Computed values

## trigonal NbGaN2 in P3m1
DFT (LDA) results
density of electronic states g(E) within roughly 0.2 eV on either side of the Fermi level: 0.397 states/eV per atom
avg. Fermi velocity v_F: 3.780 10⁵ m/s

## tetragonal HfNbZn6 in P4/mmm
DFT (PBEsol) results
density of electronic states g(E) within roughly 0.2 eV on either side of the Fermi level: 0.483 states/eV per atom
G_Hill: 62.64 GPa
VRH-averaged elastic modulus E: 161.2 GPa
C11: 175.0 GPa
C12: 106.1 GPa
C13: 98.99 GPa

## tetragonal Zr2CuAs4 in P-4m2
DFT (r2SCAN) results
density of electronic states g(E) within roughly 0.2 eV on either side of the Fermi level: 0.210 states/eV per atom

## Mo2Ag2Cu in I4mm, at 8 GPa
optB88-vdW results
density of electronic states g(E) within roughly 0.2 eV on either side of the Fermi level: 0.678 states/eV per atom

## tetragonal GaGe2Bi in I-42d, on the lattice of GaGe2Sb
hybrid DFT (HSE06) results
density of electronic states g(E) within roughly 0.2 eV on either side of the Fermi level: 0.022 states/eV per atom

## tetragonal Hf4MoPd in P4/mmm, on the lattice of Ti4MoPd
hybrid DFT (HSE06) results
density of electronic states g(E) within roughly 0.2 eV on either side of the Fermi level: 0.725 states/eV per atom

## HgInSe in P-6m2, on the lattice of HgAlSe
DFT (r2SCAN) results
density of electronic states g(E) within roughly 0.2 eV on either side of the Fermi level: 0.099 states/eV per atom

## RhPdNi2Ge2 in P4mm
HSE03 results
density of electronic states g(E) within roughly 0.2 eV on either side of the Fermi level: 0.285 states/eV per atom